Computed values

hybrid DFT (HSE06) gives the (1 0 0) surface of InZnAg2 (I4/mmm) (6.2 Å thick layer) (remark: doubtful) a DOS within ~0.2 eV of EF of 0.398 states/eV per atom.
DFT-PBEsol predicts that the (11-20) surface of Cu4NiPtCo2 (P3m1) (5.1 Å thick layer) has a DOS within ~0.2 eV of EF of 1.003 states/eV per atom, a spin polarization near the Fermi level of -61.28 % and a largest single-site spin moment (m_max) of 1.836 μB.
DFT-PBEsol predicts that the (010) surface of Sc3Hf2ZrN6 (C2/m) (14.3 Å film) has a DOS within ~0.2 eV of EF of 0.331 states/eV per atom.
DFT (LDA) gives a (100) film of Sc5SiSe4 (about 9 Å thick ({310} on the underlying cubic axes), with Te for the outermost Se) a DOS within ~0.2 eV of EF of 0.502 states/eV per atom.
DFT-PBEsol predicts that Au3Cu2Zn3 (P-62m) has a DOS within ~0.2 eV of EF of 0.276 states/eV per atom.
DFT-PBEsol gives the (100) surface of Ca2Ir2Ni (Immm) (4.3 Å film) (remark: doubtful: the average over energy may be far from the value at the Fermi level itself, and can even change the other way) a DOS within ~0.2 eV of EF of 1.130 states/eV per atom.
hybrid DFT (HSE06) gives the (1 1 0) surface of CoMoTiHf (F-43m) (8.8 Å thick layer) a DOS within ~0.2 eV of EF of 0.717 states/eV per atom.
DFT (r2SCAN) predicts that the (1 1 0) surface of Ru2GeSi (Fm-3m) (4.2 Å thick layer) (remark: doubtful) has a DOS within ~0.2 eV of EF of 0.769 states/eV per atom.
SOGGA gives Au4RhY5 (P4/mmm) a DOS within ~0.2 eV of EF of 0.642 states/eV per atom.
hybrid DFT (HSE06) predicts that Mo3Ta2 (P4/mmm) has a DOS within ~0.2 eV of EF of 0.468 states/eV per atom.
DFT (r2SCAN) predicts that a thin (110)-oriented layer of AlPt2Mn (thickness: approx. 12 Å) (remark: not the ground state) has a DOS within ~0.2 eV of EF of 0.349 states/eV per atom, a spin polarization near the Fermi level of -7.38 % and a largest single-site spin moment (m_max) of 4.472 μB.
HSE03 gives the (0 0 1) surface of NiV2Si2 (C2/m) (7.6 Å thick layer) a DOS within ~0.2 eV of EF of 0.439 states/eV per atom.
DFT (r2SCAN) predicts that the (1 1 0) surface of MnP-type PdGe (7.6 Å thick layer) (remark: doubtful) has a DOS within ~0.2 eV of EF of 0.413 states/eV per atom.
hybrid DFT (HSE06) gives the (1 0 0) surface of Ni2Pd13 (P-1) (9.3 Å thick layer) a DOS within ~0.2 eV of EF of 0.464 states/eV per atom, a spin polarization near the Fermi level of -58.38 % and a largest single-site spin moment (m_max) of 1.536 μB.
DFT-PBEsol predicts that the (110) surface of CoCr2Se4 (C2/m) (10.2 Å film) (remark: doubtful) has a DOS within ~0.2 eV of EF of 0.643 states/eV per atom, a spin polarization near the Fermi level of 29.12 % and a largest single-site spin moment (m_max) of 2.677 μB.
OFR2 gives AuRhNb (I4mm) a DOS within ~0.2 eV of EF of 0.620 states/eV per atom and a ⟨vF⟩ of 3.608 10⁵ m/s.
DFT-PBEsol predicts that the (110) surface of Pd3CuIn2 (P4/mmm) (9.2 Å film) has a DOS within ~0.2 eV of EF of 0.442 states/eV per atom.
BEEF-vdW gives Cu3Pt4W (I4/mmm) a DOS within ~0.2 eV of EF of 0.534 states/eV per atom.
r2SCAN+D3(BJ) predicts that a nanosheet of TaZr3Te8 (R-3m) (number of layers: 2) (remark: doubtful) has a DOS within ~0.2 eV of EF of 0.370 states/eV per atom.
DFT (r2SCAN) gives the (10-10) surface of VLaN2 (P3121) (16.0 Å thick layer) a DOS within ~0.2 eV of EF of 0.398 states/eV per atom, a spin polarization near the Fermi level of 35.17 % and a largest single-site spin moment (m_max) of 1.342 μB.
DFT-PBEsol gives Sn2RhCa (Cmcm) a DOS within ~0.2 eV of EF of 0.403 states/eV per atom.
hybrid DFT (HSE06) predicts that NiFeHf6 (I4/mmm) has a DOS within ~0.2 eV of EF of 0.752 states/eV per atom.
DFT (r2SCAN) gives the (0 0 1) surface of Cu4Y (I4/mmm) (6.7 Å thick layer) a DOS within ~0.2 eV of EF of 0.410 states/eV per atom.
DFT-PBEsol gives the (010) surface of La6GeTe5 (C2/m) (6.7 Å film) a DOS within ~0.2 eV of EF of 0.514 states/eV per atom.
DFT-PBEsol predicts that In4Pd (P4/nbm) has a DOS within ~0.2 eV of EF of 0.387 states/eV per atom.
DFT-PBEsol predicts that the (1 0 0) surface of NbYAsO (P4/nmm) (5.9 Å thick layer) has a DOS within ~0.2 eV of EF of 0.735 states/eV per atom.
hybrid DFT (HSE06) predicts that the (0 0 1) surface of AuPd2La (Pmma) (20.5 Å thick layer) has a DOS within ~0.2 eV of EF of 0.292 states/eV per atom.
TM predicts that the (10-11) surface of Pd3S2 (R32) (8.7 Å film) has a DOS within ~0.2 eV of EF of 0.459 states/eV per atom.
DFT (r2SCAN) gives a thin (10-10)-oriented layer of PdCrP (approximately 11 Å thick, with Mn on the outermost Cr sites) a DOS within ~0.2 eV of EF of 0.296 states/eV per atom, a spin polarization near the Fermi level of 61.49 % and a largest single-site spin moment (m_max) of 4.067 μB.
DFT (r2SCAN) gives PtCo2Te6 (P-31m) a DOS within ~0.2 eV of EF of 0.456 states/eV per atom.
MS-B86bl gives the (100) surface of InGa2N2As (Imm2) (5.2 Å film) a DOS within ~0.2 eV of EF of 0.094 states/eV per atom.
HSEsol gives the (001) surface of Ti6C2O (P42/mnm) (13.7 Å film) a DOS within ~0.2 eV of EF of 0.448 states/eV per atom.